Calculated properties

Crystal	Theory	TS Ta···Cl distance (bond cleavage) [Å]	Modulus of the imaginary harmonic frequency of the transition structure on a rigid slab [cm⁻¹]	q_Bader(ads) at the TS [e]	ΔE_ZPE‡ for the forward reaction [eV]
surface decomposition of Ta(CH3)Cl2* to Ta(CH3)Cl* + Cl* on the Si termination of TaSi2(10-12)	rev-vdW-DF2	3.44	88	-0.27	-0.02